Simulation summary

Task: estimate the transition-state theory with Eckart tunneling on ωB97M-V//ωB97X-D3(BJ) result for the reaction of Pt(OH)F5 with H2O to form Pt(OH)2F4 and HF in the gas phase (remark: this method missed its lab check on rates; strong spin-orbit coupling is left out).
Answer: log10 k_HPL at 100 °C (k in cm³/molecule/s) -15.6, log10 k_HPL at 200 °C (k in cm³/molecule/s) -14.9, log10 k_HPL at 300 °C (k in cm³/molecule/s) -14.5 and log10 k_HPL at 400 °C (k in cm³/molecule/s) -14.1

Task: estimate the transition-state theory with Eckart tunneling on ωB97M-V//ωB97X-D3(BJ) result for the reaction of TaClI4 with HCl to form TaCl2I3 and HI in the gas phase (remark: this method missed its lab check on rates).
Answer: log10 k_HPL at 100 °C (k in cm³/molecule/s) -16.3, log10 k_HPL at 200 °C (k in cm³/molecule/s) -15.7, log10 k_HPL at 300 °C (k in cm³/molecule/s) -15.2 and log10 k_HPL at 400 °C (k in cm³/molecule/s) -14.8

Task: estimate the transition-state theory with Eckart tunneling on ωB97M-V//ωB97X-D3(BJ) result for the gas-phase protolysis Pt(CH3)2CpF + HF → Pt(CH3)CpF2 + CH4 (remark: this method missed its lab check on rates; part of the path wasn't followed, so the barrier may be higher).
Answer: log10 k_HPL at 100 °C (k in cm³/molecule/s) -34.7, log10 k_HPL at 200 °C (k in cm³/molecule/s) -30.1, log10 k_HPL at 300 °C (k in cm³/molecule/s) -27.0 and log10 k_HPL at 400 °C (k in cm³/molecule/s) -24.9

Task: estimate the transition-state theory with Eckart tunneling on PW6B95-D3(BJ)//ωB97X-D3(BJ) result for the gas-phase ligand exchange Ir(Me-amd)(CO)2 + Si2H6 → IrH(CO)2 + CH3NC(CH3)N(CH3)SiH2SiH3 (Me-amd: N,N'-dimethylacetamidinate) (remark: not checked against measurements).
Answer: log10 k_HPL at 100 °C (k in cm³/molecule/s) -24.5, log10 k_HPL at 200 °C (k in cm³/molecule/s) -21.5, log10 k_HPL at 300 °C (k in cm³/molecule/s) -20.3 and log10 k_HPL at 400 °C (k in cm³/molecule/s) -19.6

Task: estimate the transition-state theory with Eckart tunneling on PBE0-D3(BJ)//ωB97X-D3(BJ) result for the gas-phase ligand exchange TiBr4 + Ga(CH3)3 → Ti(CH3)Br3 + Ga(CH3)2Br (remark: not checked against measurements).
Answer: log10 k_HPL at 100 °C (k in cm³/molecule/s) -16.7, log10 k_HPL at 200 °C (k in cm³/molecule/s) -16.4, log10 k_HPL at 300 °C (k in cm³/molecule/s) -16.2 and log10 k_HPL at 400 °C (k in cm³/molecule/s) -16.0

Task: estimate the transition-state theory with Eckart tunneling on PW6B95-D3(BJ)//ωB97X-D3(BJ) result for the reaction of Ti(OH)I3 with H2O to form Ti(OH)2I2 and HI in the gas phase (remark: the same calculation in ωB97M-V missed its lab check on rates; a structure keeps a stray imaginary mode).
Answer: log10 k_HPL at 100 °C (k in cm³/molecule/s) -18.6, log10 k_HPL at 200 °C (k in cm³/molecule/s) -17.5, log10 k_HPL at 300 °C (k in cm³/molecule/s) -16.8 and log10 k_HPL at 400 °C (k in cm³/molecule/s) -16.2

Task: estimate the transition-state theory with Eckart tunneling on r²SCAN-D4//ωB97X-D3(BJ) result for the gas-phase formation of TiH4 and SiH3F from TiH3F and SiH4 via ligand exchange (remark: not checked against measurements).
Answer: log10 k_HPL at 100 °C (k in cm³/molecule/s) -27.9, log10 k_HPL at 200 °C (k in cm³/molecule/s) -24.0, log10 k_HPL at 300 °C (k in cm³/molecule/s) -21.5 and log10 k_HPL at 400 °C (k in cm³/molecule/s) -19.9

Task: estimate the transition-state theory with Eckart tunneling on PW6B95-D3(BJ)//ωB97X-D3(BJ) result for the gas-phase reaction WF6 + SiCl(OSiH3)3 → WClF5 + SiF(OSiH3)3 (second reactant: a molecular model of a chloride; surface modeled: silica) (remark: not checked against measurements).
Answer: log10 k_HPL at 100 °C (k in cm³/molecule/s) -32.2, log10 k_HPL at 200 °C (k in cm³/molecule/s) -28.7, log10 k_HPL at 300 °C (k in cm³/molecule/s) -26.5 and log10 k_HPL at 400 °C (k in cm³/molecule/s) -24.9

Task: estimate the transition-state theory with Eckart tunneling on r²SCAN-D4//ωB97X-D3(BJ) result for the gas-phase reaction HfCpCl3 + cyclo[OSiH2OSiH2OSiH2] → Hf(OSiH2OSiH2OSiH2(cyclo[CHCHCHCHCH]))Cl3 (second reactant: a molecular model of a siloxane ring of three Si; surface modeled: silica) (remark: not checked against measurements; another of the model's groups binds in the highest saddle, which may lie too low).
Answer: log10 k_HPL at 100 °C (k in cm³/molecule/s) -36.3, log10 k_HPL at 200 °C (k in cm³/molecule/s) -32.1, log10 k_HPL at 300 °C (k in cm³/molecule/s) -29.3 and log10 k_HPL at 400 °C (k in cm³/molecule/s) -27.3

Q: What does transition-state theory with Eckart tunneling on r²SCAN-D4//ωB97X-D3(BJ) give for the reaction of Pt(CH3)2(CO)2 with CH3OH to form Pt(CH3O)(CH3)(CO)2 and CH4 in the gas phase (remark: the same calculation in ωB97M-V missed its lab check on rates)?
A: The log10 k_HPL at 100 °C (k in cm³/molecule/s) is -33.4, the log10 k_HPL at 200 °C (k in cm³/molecule/s) is -29.6, the log10 k_HPL at 300 °C (k in cm³/molecule/s) is -27.0 and the log10 k_HPL at 400 °C (k in cm³/molecule/s) is -25.1.

Task: estimate the transition-state theory with Eckart tunneling on PW6B95-D3(BJ)//ωB97X-D3(BJ) result for the abstraction Ru(CH2CHCHCH2)(PhEt)(g) + F(g) → Ru(cyclo[C(CHCH3)CHCHCHCHCH])(CH2CHCHCH2)(g) + HF(g) (PhEt: ethylbenzene) (remark: not checked against measurements; in ωB97M-V at 300 °C it's limited by collisions, so only an upper bound; overstated, as the saddle lies below the reactants).
Answer: log10 k_HPL at 100 °C (k in cm³/molecule/s) -9.3, log10 k_HPL at 200 °C (k in cm³/molecule/s) -9.2, log10 k_HPL at 300 °C (k in cm³/molecule/s) -9.2 and log10 k_HPL at 400 °C (k in cm³/molecule/s) -9.2

Task: estimate the transition-state theory with Eckart tunneling on CCSD(T)//ωB97X-D3(BJ) result for the reaction of Si(OCH3)(OH)3 with H2O to form Si(OH)4 and CH3OH in the gas phase (remark: the same calculation in ωB97M-V missed its lab check on rates).
Answer: log10 k_HPL at 100 °C (k in cm³/molecule/s) -26.6, log10 k_HPL at 200 °C (k in cm³/molecule/s) -24.1, log10 k_HPL at 300 °C (k in cm³/molecule/s) -22.5 and log10 k_HPL at 400 °C (k in cm³/molecule/s) -21.3